* diamond cubic Si (Fd-3m, no. 227), nearest-neighbor Si_{i}–Ge_{Si} pair, charge -1, spin 1/2, about Cs symmetry, nucleus: Si with 4 Si at 2.36 to 2.37 Å, 2.94 Å from the atom with the most spin, mean of 2 alike: hybrid DFT (HSE06) (remark: probably depends on the cell's size; sensitive to the k-mesh) net spin on the atom (in its Voronoi cell) 0.030 electrons, net s spin on the atom (in its PAW sphere) 0.010 electrons, net p spin on the atom (in its PAW sphere) 0.006 electrons, net d spin on the atom (in its PAW sphere) 0.001 electrons